Calculated properties

| Crystal | Symmetry | System | Functional | Remark | Result |
|---|---|---|---|---|---|
| Mo(110) (clean surface) | - | surface Mo atom (bonded to 10 Mo, and to Cl of the adsorbate; level with the adsorbate-free surface's top heavy atom; one of 6 alike) beside reacted SiMeCl3 (split into CH3Si (on Mo) and 3 × Cl (on Mo)), adsorption density 0.89 nm⁻² | RPBE ΔSCF on r²SCAN+rVV10 geometries | its lab check passed, but had no case like this; other products may be lower | Mo 3d5/2 core-level binding energy (CLBE, Fermi-level reference, aligned to one measured peak) 227.71 eV; Mo 3d5/2 binding energy shift relative to the substrate peak -0.19 eV |
| H interstitial in an amorphous In-W mixed oxide (In:W = 5:1 by moles of metal) | - | 165-atom supercell, sample 4 | HSE06 (relaxed in HSE06) | a learned potential made the glass; not checked against measurements; the RPA puts such levels lower in energy | (+1/-1) transition level below the conduction band minimum (most stable site for each charge state, hydride only for charge -1) -0.71 eV; (+1/-1) charge transition level below the conduction band minimum, between the most stable site of each charge state -0.17 eV |
| nickel monoaluminide | Pm-3m | Sb incorporated on the Al sublattice (Sb_Al), chemical potentials bounded by the elemental phases or spontaneous vacancy formation, competing compounds not considered | r2SCAN | not checked against measurements | heat of solution of bulk antimony at the Ni-rich limit 0.84 eV; heat of solution of bulk antimony at the Al-rich limit 1.90 eV |
| aqueous-phase Si–C scission by HF2⁻ in the SiF3-C(SiH3)3 cluster model of SiC or SiCO | - | 3 additional explicit water molecules, 1 M etchant, associative mechanism | r²SCAN-D4/SMD//B3LYP-D4 | this method missed its lab check; in ωB97M-V/SMD it lies below a neighboring minimum, so is no barrier from that side | Gibbs energy ΔG of the 2-fold H-transfer transition state TS4 referenced to the separate reactants at 25 °C 55.0 kJ/mol |
| disilicon dinitride oxide | Cmc21 | P-C pair (P_Si–C_N), charge -1, spin 1/2, about C1 symmetry, nucleus: Si with 1 O at 1.63 Å and 3 N at 1.73 to 1.75 Å, 2.99 Å from the atom with the most spin | HSE06 | this charge is never the stable one | atomic spin population (Voronoi partitioning) 0.006 electrons; local s-channel spin population (PAW-sphere projection) -0.001 electrons; atomic p spin population ρ_p (PAW sphere) 0.001 electrons; atomic d spin population ρ_d (PAW sphere) 0.002 electrons |
| gas-phase reaction CH3C(CH3)NCHCH2 → CH3C(CH2)NCHCH2 + H | - | - | rev-vdW-DF2//PBE0-D3(BJ) | not checked against measurements | ΔH_r(T = 298 K) 346.2 kJ/mol |
| indium monophosphide | - | P-P pair (P_In–P_In), charge 0, atom: In with 4 P at 2.54 to 2.64 Å, 3.9 Å from the defect | r²SCAN ΔSCF | such values missed their lab check, which had only other elements; one k-point can split like atoms by about 0.3 eV | In 3d core-level shift relative to the perfect crystal 0.20 eV; initial-state In 3d binding-energy shift with respect to the pristine crystal 0.26 eV; ΔE_B(In 3d) due to final-state effects (vs. the pristine host) -0.06 eV |
| MoSi2(110) surface step N(CH3)2(a) → CH3NCH2(a) + H(a) (tetragonal phase, Mo/Si-terminated) | - | - | optB88-vdW//rev-vdW-DF2 | the same calculation in rev-vdW-DF2 missed its lab check | activation energy from the adsorbed reactant 0.94 eV |
| Zn-site Sn near the a-Al2O3/a-InGaZn4O7 interface | - | at a depth of 0.3 Å in amorphous Al2O3 from interface 2, 3-fold coordinated by O | HSE06 | one site in one model; a metastable level; this method missed its lab check | ε(+2/+1) − E_VBM, a-InGaZn4O7 2.10 eV; E_CBM(a-InGaZn4O7) − ε(+2/+1) 0.38 eV; ε(+2/+1) − E_VBM, a-Al2O3 2.18 eV; E_CBM(a-Al2O3) − ε(+2/+1) 3.25 eV; ε(+1/0) − E_VBM, a-InGaZn4O7 1.69 eV; E_CBM(a-InGaZn4O7) − ε(+1/0) 0.78 eV |
| amorphous In2O3 | - | O atom (bonded to 4 In at 2.09 to 2.42 Å), no defects, quench #7 | r²SCAN with semicore states | such values missed their lab check; a learned potential made the glass | electric quadrupole coupling constant C_Q of the O-17 nucleus -2.41 MHz |
| rutile tin(IV) oxide | - | Cr incorporated on the Sn sublattice (Cr_Sn), charge +2, spin 1, about C2v symmetry, nucleus: O with 1 Cr at 1.67 Å and 2 Sn at 2.24 Å, 1.67 Å from the atom with the most spin | PBEsol on HSE06 geometries | - | isotropic hyperfine parameter a for ¹⁷O 2.26 MHz; anisotropic part b of the ¹⁷O hyperfine interaction (A∥ = a_iso + 2b) 0.59 MHz; ¹⁷O quadrupole coupling constant -1.70 MHz; atomic spin population (Voronoi partitioning) -0.042 electrons |
| interstitial H near the interface of SiO2 on relaxed Si0.5Ge0.5(001) | - | Si0.5Ge0.5 side of interface 1, 0.3 Å in, coordinated by 2 Si when charged +1 and by 1 Si when charged -1 | r2SCAN | one site in one model; the same calculation in HSE06 missed its lab check | ε(+1/-1) − E_VBM, Si0.5Ge0.5 0.34 eV |